Simulation summary

Calculations on tetragonal B1 Nb1 O4 (I41/amd) (temperature: 300) with r2SCAN meta-GGA yield a lattice thermal conductivity along the most conductive direction at 300 K (BTE, r2SCAN) of 46.25 W m-1 K-1, an isotopically pure average lattice thermal conductivity at 300 K (r2SCAN, BTE) of 38.63 W m-1 K-1, a four-phonon contribution to the total scattering rate of heat-carrying phonons at 300 K (BTE, r2SCAN) of 2.3 %, a phonon mean free path at 50% cumulative lattice thermal conductivity at 300 K (BTE, r2SCAN) of 109.0 nm, an a-axis lattice thermal conductivity at 300 K (r2SCAN, phonon BTE) of 34.56 W m-1 K-1 and a κL along b at 300 K (r2SCAN, phonon BTE) of 34.56 W m-1 K-1. Calculations on tetragonal Br1 Cl5 O3 Pd6 (I-4m2) with r2SCAN meta-GGA yield a cell volume per atom of 20.2 A^3/atom. With r2SCAN meta-GGA, we obtain for trigonal Au1 Bi2 In1 Pt3 Te1 (P3m1) a cell volume per atom of 22.7 A^3/atom. With r2SCAN meta-GGA, we obtain for a (110)-oriented surface of cubic LiCoBeSi (lithium cobalt beryllium silicide) (F-43m) (spin polarisation off) a specific surface energy of 1.39 J/m2. With HSE06 hybrid DFT, we obtain for Mg2SnGeN4 (Pmn21) a theoretical min. direct gap of 2.78 eV, a theoretical energy gap including spin-orbit interaction of 2.78 eV, a ρ of 4.85 g cm⁻³ and a formation energy ΔEcp relative to the most competing phases of 19 meV per atom. With r2SCAN meta-GGA, we obtain for cubic Ra-Sn compound Ra2Sn (Fm-3m) (temperature: 300) a lattice thermal conductivity along the c axis at 300 K (BTE, r2SCAN) of 1.93 W m-1 K-1. With r2SCAN meta-GGA, we obtain for orthorhombic Ca8 Cd1 Mg1 Ni1 Pt1 (Imm2) a magnetization M of 0.00 μB per atom. With r2SCAN+rVV10, we obtain for a (111)-oriented surface of cubic Li8Cu3HgGe4 (lithium copper mercury germanide) (P-43m) a specific surface energy of 0.91 J/m2.